Simulation summary

PBEsol+DMFT predicts that SnInTi in No. 63 has a largest long-lived d-shell local moment in the paramagnetic state of 0.218 Bohr magnetons, a max. d-shell μ<sub>inst</sub> of 1.695 Bohr magnetons and a quasiparticle mass enhancement of 1.226.